DFT results

We ran ωB97M-V//ωB97X-D3(BJ) on the gas-phase dissociation Mo(O)EtCl⁻ (rearranged) → MoEtCl + O⁻ (remark: not checked against measurements) and found that its dissociation energy D_0 is 7.22 eV.